An O atom (bonded to 2 In, 1 Ga and 1 Zn; 2.59 Å from the defect) at an O vacancy holding two H (charge 0; as two H on metals; the missing O was bonded to 2 In and 2 Zn; nearest metals In at 1.9 Å, In at 2.2 Å, Zn at 2.3 Å, Zn at 2.3 Å and Ga at 3.4 Å) in low-density non-crystalline InGaZnO₄ (mass density 5.24 g/cm³) was studied in HSE06 on r2SCAN geometries (remark: such values missed their lab check; a learned potential made the glass), where its ¹⁷O NMR quadrupolar coupling parameter C_Q equals 2.23 MHz.